crystal  space group  theory  result
BeCd₃Se₄  R3m  DFT-HSE06  volumetric mass density 5.303 g/cm^3; mean NN distance 2.496 Å; lattice parameter along the a axis 4.160 Å; unit cell dimension c 41.50 Å; ⟨dNN⟩ (Cd site, 4-fold coordination) 2.623 Å
SrPt₃Al₂  P6/mmm  SCAN  calculated band gap 0.00 eV
CoMg  Pm3̄m  DFT (LDA)  net spin moment 0.27 μB per atom
Ti₆CN₅  P3̄1m  PET-MAD-S 1.6 (machine-learned potential)  compression modulus 256 GPa